We ran DFT-r2SCAN on vacancy-mediated Cd diffusion in Ag (silver) (Fm3̄m) (on the Ag sublattice, in a pair with one Ag vacancy) and found that its Bader charge on Cd at the saddle point is 0.33 e, its Cd magnetic moment at the saddle point is 0 Bohr magnetons, its relaxation volume ΔV_rel at the transition state is 0.0 Å³ and its d_min(Cd-Ag) at the TS is 2.85 Å.
We ran RPBE//r2SCAN+rVV10 on the reaction Ga-N-H* + SiH2I2 → Ga-N-SiH2I* + HI (next cycle's ligand exchange; following N-H* + GaMe3 → N-GaMe2* + CH4 and then N-GaMe2* + NH3 → N-GaMe(NH2)* + CH4 and then N-GaMe(NH2)* + NH3 → N-Ga(NH2)2* + CH4; the grafted Ga is bonded to one N and one NH2 of the surface) on β-Si₃N₄(0001) (NH₂: 6.0/nm², NH: 6.0/nm²) (lateral cell size 1.50 nm²) (remark: not checked against measurements) and found that its ΔE_ads of the pre-reaction complex (negative when bound) is -0.55 eV, its energy of the separated products relative to the separated reactants is 0.24 eV, its E(separated products) − E(separated reactants) at the best site found is 0.12 eV, its ΔE (separated reactants → adsorbed products, before desorption) is -0.58 eV and its volatile by-product desorption energy is 0.82 eV.
We ran r2SCAN on r2SCAN+rVV10 geometries on a Cl atom (bonded to Hf, and to Ta of the surface; one of 2 alike) of intact adsorbed HfCl4 on bare Ta(110) (coverage 0.81 per nm²) (remark: partly dissociated, with a bond stretched by over 18%) and found that its ground-state QTAIM charge of Cl is -0.71 e, its q_Bader(Cl) with the core hole (hole charge included) is -0.10 e and its ΔN_Bader of the adsorbate (core-hole state minus ground state, overestimates charge transfer) is 0.67.
When 3C-SiC (space group F-43m) doped with 1.5×10²¹ cm⁻³ Zn occupying 3.12% of the C sites (periodically doped with neutral impurities, r2SCAN cell parameters from before doping, excluding SOC) is calculated with DFT-r2SCAN (remark: not checked against measurements; the valence band edge is ill-defined), the mean energy of the minority-spin Zn p level in the conduction band (above the valence band edge) is 1.92 eV, the bottom of the minority-spin Zn p level in the conduction band (above the valence band edge) is 1.82 eV, the top of the minority-spin Zn p level in the conduction band (above the valence band edge) is 2.07 eV, the filling of the minority-spin Zn p level in the conduction band is 1.0 % and the share on Zn of the minority-spin Zn p level in the conduction band is 28 %.
When the H interstitial near the amorphous HfO₂/monolayer WS₂ interface (z = 4.3 Å into a-HfO₂ (z = 0 at interface 1), bonding neighbors: q = +1, 1 Hf + 1 O, and q = -1, 2 Hf) is calculated with HSE06+D3(BJ) (remark: one site in one model), the total spin magnetic moment (q = 0) is 1 Bohr magnetons, the minimum bond length at the H atom (H–Hf bond), charge state 0 is 2.268 Å, the IAO charge of the H atom, charge state 0 is 0.00 e and the maximum Hirshfeld spin moment on a single atom (H), charge state 0 is 0.36 Bohr magnetons.
We ran r2SCAN ΔSCF on r2SCAN+rVV10 geometries on a C atom (in C7H5CoO2; bonded to H, 2 C and Co; one of 5 alike) of reacted CoCp(CO)2 (turned into C7H7CoNO2 (with NH2 from the slab, on Hf)) on aminated m-HfO₂(001) with 3.8 bridging NH₂/nm² and 3.8 bridging OH/nm² (surface coverage 0.95 nm⁻²) (remark: not checked against measurements; the surface is metastable, as it has a lower form; other products may be lower; less sure, as electrons probably drifted into a level that the hole pulls down) and found that its core-level C 1s binding-energy shift (relative to C bonded to H, 2 C and Co in gaseous CoCp(CO)2) is -1.77 eV and its final-state (screening) part of the C 1s shift (relative to C bonded to H, 2 C and Co in gaseous CoCp(CO)2) is -1.02 eV.
When interstitial H near the interface of SiO2 on Si(001) (model 2) (0.1 Å into the Si from interface 1, bonded to 2 Si at charge +1, bonded to 1 Si at charge -1) is calculated with TASK (remark: one site in one model; a metastable level in HSE06; includes a wider rearrangement of the stack; its rebonding leaves an atom further out short of a bond; the same calculation in HSE06 missed its lab check), the Fermi energy relative to the Si VBM at which charge states 0 and -1 are equally stable is 0.46 eV.
We ran HISS on a regular Ge-Ge bond with an added N atom near the GeO₂/Ge(001) interface (in the germanium, 1.1 Å away from interface 1) (remark: one site in one model; the defect moves or rebonds away from this site; includes a wider rearrangement of the stack; not checked against measurements) and found that its passivation energy relative to N₂ molecules (negative if exothermic) with the Fermi level at Ge midgap is 1.59 eV and its E(products) − E(reactants) for passivation by NH₃ yielding 3/2 H₂, with εF at germanium midgap is 2.82 eV.
We ran PBEsol on r2SCAN+rVV10 geometries on a freestanding (010)-oriented film of θ-phase Al₂O₃ (C2/m, 10 cation layers thick) (Miller indices referred to a 11.8 × 2.9 × 5.6 Å cell, 3 H₂O adsorbed per 64 Å² surface cell on each side) (remark: not checked against measurements) and found that its relative energy (bulk R3̄c corundum plus free H₂O at 0 K taken as zero) is 183.4 meV per cation and its bulk polymorph energy of the parent structure relative to α (corundum, R3̄c) is 94.7 meV per cation.
When the recoil ejection of Cl from the surface of HCl-treated Si(110) (starting termination of one H per top Si, uptake of 0.8 HCl per nm²) (momentum imparted along the outward normal to Cl lying 0.85 Å below the uppermost atom and held to the surface by 1 Cl-Si bond, 1.25 nm² surface cell at 0 K) is calculated with HSE06 on r2SCAN geometries (remark: the same calculation in r2SCAN missed its lab check on differences between elements' cohesive energies), the unrelaxed removal energy of neutral Cl (all atoms fixed) is 4.12 eV.
When the gas-phase reaction Ru(C2H5)Cp(CO)2 + Si(OH)(OSiH3)3 → Ru(OSi(OSiH3)3)Cp(CO)2 + C2H6 (second reactant: a molecular model of a lone silanol; surface modeled: silica) is calculated with PW6B95-D3(BJ)//ωB97X-D3(BJ) (remark: not checked against measurements; a lower saddle may exist), the 298 K enthalpy of the transition structure for elementary step 2 of 2 on the singlet PES relative to infinitely separated reactants is 113.8 kJ/mol.
We ran harmonic transition-state theory on RPBE//rev-vdW-DF2 on NH(ads) → H(ads) + N(ads) on Ir(211) at 9.1 nm⁻² NH precoverage (lateral cell area: 1.09 nm²) (remark: the layer rearranges into a higher form than its reference, and a lower one may exist; the barrier may be too high, as the path starts above the reactants' lowest state) and found that its log10 of the reverse rate constant in s⁻¹ at 300 °C, per site at unit coverages is 6.0.
We ran r2SCAN+rVV10 on a free-standing (101) film of 6 cation layers cut from rutile (P42/mnm) GeO2 (2×1 cell, with 2 × (O replaced by NH) on each face per 46 Å² cell) (remark: the same calculation in HSE06 missed its lab check; sensitive to the arrangement of H; the k-mesh can miss a band edge) and found that its IP (bulk VBM, average of both sides) is 7.32 eV.
When Ge–Ge bond scission by HF₂⁻ in water for the germanium model cluster Ge(GeH₃)(OH)₂–GeH₃ (cluster-continuum, 1 added explicit waters, etchant at 1 M, addition–elimination via an adduct) is calculated with ωB97M-V/C-PCM//B3LYP-D4 (remark: this method missed its lab check; the change with temperature is unreliable; with so few waters the barrier may be far off; ωB97M-V's barriers for Ge and SiGe are far above those from measured etch rates), the log10 of the Eyring rate constant per bond (s⁻¹) at 80 °C and 1 M etchant is -4.8.
When an H atom (neighbours In at 2.08 Å (which has 4 O), In at 2.13 Å (5 O), In at 2.15 Å (5 O); nearest O at 2.58 and 2.73 Å) at an O vacancy holding one H (charge 0; as H on metal; the missing O was bonded to 3 In; nearest metals In at 2.0 Å, In at 2.0 Å, In at 2.3 Å, Zn at 2.8 Å and Zn at 3.0 Å) in amorphous multicomponent oxide with In, Ga and Zn cations in a mole ratio of 4:2:3 is calculated with LAK on r2SCAN geometries (remark: not checked against measurements; a learned potential made the glass; it may ionize in a larger cell; this form is never the stable one in HSE06), the Fermi contact term of the ¹H hyperfine interaction is 130 MHz, the weakest principal hyperfine coupling to the hydrogen-1 nucleus is 126 MHz, the intermediate-magnitude principal value of the ¹H hyperfine tensor is 127 MHz and the strongest principal hyperfine coupling to the hydrogen-1 nucleus is 137 MHz.
We ran ωB97M-V//r2SCAN+rVV10 on SiF₄ adsorbate on a clean bixbyite Y₂O₃(111) slab (molecularly adsorbed at 0.52 per nm²) (remark: not checked against measurements; at best metastable, as a reacted form is lower in r2SCAN+rVV10) and found that its adsorption energy, defined as E(adsorbate/surface) − E(surface) − E(free adsorbate) is -2.52 eV.
When W_Hf–F_O in HfZrO₄ (HZO) (Pc) (polar orthorhombic phase, Hf and Zr in alternate (001) planes, charge +1, spin 1, on the O site with 2 Hf and 1 Zr at a mean 2.11 Å, about C1 symmetry, nucleus: Hf with 7 O at 2.05 to 2.26 Å, 3.48 Å from the atom with the most spin) is calculated with PBEsol on HSE06 geometries, the N↑ − N↓ in the atom's Voronoi cell is 0.007 electrons.
When Pt on Al's site in AlSb (F-43m) is calculated with DD-RSH-CAM, the highest stable charge state is 1 e.
We ran DFT-HSE06 on Va_N–Zr_Al in AlN (aluminum nitride) (charge 0, spin 1, about Cs symmetry, nucleus: Al with 4 N at 1.87 to 1.90 Å, 5.31 Å from the atom with the most spin, mean of 2 alike) and found that its e²qQ/h of ²⁷Al is 1.87 MHz, its asymmetry parameter η is 0.26, its N↑ − N↓ in the atom's Voronoi cell is 0.006 electrons, its atomic s spin population ρs (PAW sphere) is 0.001 electrons, its site-projected net spin of p character (PAW sphere) is 0.003 electrons and its d contribution to the site's PAW-sphere spin magnetisation is 0.001 electrons.
When the band of the torsion of OH bonded to Si (mixed with the bend of MoH bonded to two N and O; the highest in wavenumber of 3 such; one mode per cell) at the reacting site after the step O-Mo(NMe2)3* → O-MoH(NMe2)2* + MeN=CH2 (earlier: Mo(NMe2)4 binds at O-H and loses NMe2 as HNMe2) on α-cristobalite SiO2(101) with 4.9 single silanols per nm² (1.6 nm² cell) is calculated with r2SCAN+rVV10 (remark: such values missed their lab check in r2SCAN+rVV10; the product may have lower forms), the harmonic vibrational wavenumber ν̃ is 630 cm-1 and the ω_harm (D in place of H) is 451 cm-1.
We ran r2SCAN+rVV10 on rev-vdW-DF2 geometries on an ordered monolayer of the carboxylic acid C12H25NO2 (R-COOH → RCOO* + ½ H2, R = 11-aminoundecyl) on bare W(110) (4.72 molecules per nm², 1 per cell) (remark: this kind of calculation missed its lab check; such changes were mostly too negative; a carboxylate has bent over, and binds through its carbon too) and found that its ΔWF upon coating is -2.08 eV.
When Sc single atom on a free-standing 1H-WS₂ monolayer with a single O-for-S substitution in the top S layer is calculated with RPBE on r2SCAN+rVV10 geometries (remark: the same calculation in r2SCAN+rVV10 missed its lab check), the adsorption energy at the most stable site, relative to the isolated atom (positive = bound) is 2.24 eV, the saddle-point energy for permeation relative to the free atom is 2.41 eV, the energy of the lowest-energy site referenced to the adatom on the pristine sheet is -1.06 eV and the saddle-point energy for permeation through the sheet, relative to an adatom on the pristine sheet is 3.59 eV.
We ran optB88-vdW on rev-vdW-DF2 geometries on an ordered monolayer of the phosphonic acid C12H11O3P (R-PO(OH)2 → RPO3H* + H*, R = biphenyl-4-yl, H* on a surface anion) on bare rutile SnO₂(110) (remark: not checked against measurements; sensitive to the slab's thickness; a small difference, which magnifies errors; at one density or more, a proton has passed between the heads, so the equation gives their average form; at one density or more, protons moved, so the layer isn't quite the equation's product) and found that its grafting energy per additional molecule between grafting densities of 2.33 and 3.11 nm⁻² (negative = favourable) is -3.1 eV.
When an O atom (bonded to C, and to Ge of the surface) of intact adsorbed CF3COOH on clean Ge(100)-p(2×2) surface with asymmetric dimers (surface coverage 0.78 nm⁻²) is calculated with r2SCAN ΔSCF on r2SCAN+rVV10 geometries, the BE(O 1s) relative to E_vac of the surface prior to adsorption (single-line experimental calibration) is 535.69 eV.
We ran DFT-r2SCAN on the hydrogen–oxygen-vacancy complex in the vicinity of the Si(001)–Si₄O₅N₂ interface (in the silicon, 0.6 Å away from interface 2) (remark: one site in one model; a nearby site is lower; a lower state of another sort isn't counted; not checked against measurements) and found that its energy released on binding a free H atom, with the defect in charge state 0 both before and after is 1.91 eV, its binding energy relative to an isolated H atom with the Fermi level at the Si valence band maximum (positive = bound) is 2.21 eV, its E_bind (isolated H atom reference, EF = EV + Eg/2 of Si, > 0 if bound) is 1.91 eV and its Eb vs. free H atom (EF = EC of Si, positive if bound) is 1.91 eV.
We ran B3LYP-D4/C-PCM on the second transition state in the aqueous oxidation of the Si-C bond of Si(OH)2F-CH3 (a cluster model of a low-k organosilicate) by H2O2 (3 further explicit waters, etchant at 1 mol/L, multistep oxidation; at this point: C-O forms, Si-C breaks and O-O breaks) and found that its length of the Si–C bond to the leaving group is 1.978 Å and its magnitude of the unstable-mode frequency is 545 cm-1.
We ran ωB97M-V/SMD//B3LYP-D4 on the aqueous-phase attack of H2O on the oxide of SiGe (modeled by the Ge(OH)F₂-OSiH₃ cluster) with rupture of the Ge–O bond (pure water, 3 explicit water molecules added, via the associative pathway) (remark: this method missed its lab check) and found that its gas-phase electronic contribution to ΔG‡ at 25 °C is 61.7 kJ/mol, its solvation contribution to the Gibbs free energy of activation (implicit solvent, 25 °C) is -29.0 kJ/mol, its zero-point component ΔE_ZPE of the Gibbs activation energy at 25 °C is -6.2 kJ/mol, its thermal enthalpy part of the Gibbs energy barrier at 25 °C is 1.2 kJ/mol and its entropic contribution (−TΔS‡) to the Gibbs free energy of activation at 25 °C is -1.6 kJ/mol.
When an O atom (bonded to 2 In and 2 Zn; to 1 In and 2 Zn without the defect; 3.33 Å from the defect) at an O vacancy holding one H (charge -1; as H on metal; the missing O was bonded to 2 In and 2 Zn; nearest metals Zn at 1.7 Å, In at 1.9 Å, Zn at 2.2 Å, In at 2.4 Å and Zn at 3.3 Å) in amorphous In-Ga-Zn oxide (In:Ga:Zn = 3:1:1) is calculated with LAK on r2SCAN geometries (remark: such values missed their lab check; a learned potential made the glass; it may ionize in a larger cell; metals trap two of the electrons, and in HSE06 such forms are almost never as stable as charge +1), the ¹⁷O NMR quadrupolar coupling parameter C_Q is 3.57 MHz.
When H₂O₂* → OOH* + H* on Rh(111) with 1.3 hfac ligands per nm² preadsorbed (1.57 nm² cell, hfac: hexafluoroacetylacetonate) is calculated with harmonic transition-state theory on rev-vdW-DF2 (remark: this method missed its lab check on clean surfaces' barriers; any barrier to entering the layer is left out; only an estimate, as no saddle converged; may be too fast, as any rise to the separated fragments isn't counted; a reactant or product has no intact minimum), the log10(reaction probability per collision from the gas) at 300 °C, site blocking by the layer ignored is -1.5.
When an O atom (bonded to 4 In; 2.82 Å from the defect) at an O vacancy holding one H (charge +1; as H on metal; the missing O was bonded to 3 In; nearest metals In at 2.0 Å, In at 2.3 Å, In at 2.3 Å, Zn at 3.0 Å and In at 3.4 Å) in a-InZnO (In:Zn = 5:1) is calculated with LAK on r2SCAN geometries (remark: such values missed their lab check; a learned potential made the glass), the ¹⁷O NMR quadrupolar coupling parameter C_Q is 1.78 MHz.
When the band of the O-H stretch of weakly hydrogen-bonded OH bonded to Ga (one mode per cell) at the reacting site before the step O-H* + TiCl4 → O-TiCl3* + HCl on amorphous InGaZnO4 with 6.9 OH per nm² (1.2 nm² cell) is calculated with r2SCAN+rVV10 (remark: such values missed their lab check in r2SCAN+rVV10; one small patch, and a learned potential made the glass; rough for a hydrogen-bonded group), the 0→1 transition wavenumber (Morse oscillator estimate) is 3491 cm-1.
When the gas-phase conversion of Sc(NH₂)Br₂ to Sc(NH₂)₂Br via protonolysis by NH₃ with release of HBr is calculated with ωB97X-D3(BJ), the length of the first reactant's scandium–bromine bond undergoing reaction is 2.45 Å, the Mayer bond order in reactant 1 of the Sc–Br bond involved in the reaction is 1.02, the net charge on the Sc atom in reactant 1 by Hirshfeld partitioning is 0.66 e, the second reactant's reacting H–N bond length is 1.01 Å and the Mayer bond order (MBO) of the reactive H–N bond in the second reactant is 1.00.